Calculated properties

| Compound | Case | Theory | Remark | log10 of the reactive sticking probability at 300 °C, assuming no blocking by the layer |
|---|---|---|---|---|
| the reaction MoO2Cl2* → MoO2Cl* + Cl* on Mo(321) precovered with 10.8 H per nm² | 1.11 nm² cell | harmonic transition-state theory on r2SCAN+rVV10//rev-vdW-DF2 | the same calculation in rev-vdW-DF2 missed its lab check on clean surfaces' barriers; the layer rearranges into a higher form than its reference, and a lower one may exist; may be too fast, as any rise to the separated fragments isn't counted | 0.0 |